Simulation summary

transition-state theory on r2SCAN+rVV10 predicts that bis(1-dimethylamino-2-propoxo)copper adsorbed on a full inhibitor layer of aniline (bound by aniline → C6H6N* + ½ H2; 4.5 per nm²) on pristine (100) surface of TiN (1.78 nm² supercell) (remark: not checked against measurements; its electronic state is in doubt; with estimated vibrations) has a log10 of the rate constant for non-dissociative desorption in s⁻¹ at 150 °C of 11.6.